DFT results

- Sb₂Sc₆Se₃Te (space group C2/m, monoclinic): r²SCAN spectral position of the reflectivity minimum 570 nm, reflectance at the local minimum of the reflection spectrum 30 %
- AuSc₂Si (space group Amm2, orthorhombic): r²SCAN spectral position of the reflectivity minimum 660 nm, reflectance at the local minimum of the reflection spectrum 51 %